When monoclinic Ca$_{2}$Ti$_{3}$O$_{8}$ [C2/m] is calculated with r2SCAN+rVV10, the shear modulus is 59 GPa and the Young's modulus is 155 GPa.

We ran r2SCAN+rVV10 on monoclinic CuCrP$_{2}$Se$_{6}$ [P2$_{1}$/c] and found that its shear modulus is 18 GPa and its Young's modulus is 46 GPa.

When Eu [Cmme] is calculated with DFT-r2SCAN, the shear modulus is 10 GPa and the Young's modulus is 25 GPa. When Eu (bcc, Im-3m) is measured, the shear modulus is 7.9 GPa (300 K) and the Young's modulus is 18.2 GPa (298 K).

When RhZr7Ge8O32 [P1] is calculated with DFT-r2SCAN, the shear modulus is 83 GPa and the Young's modulus is 220 GPa.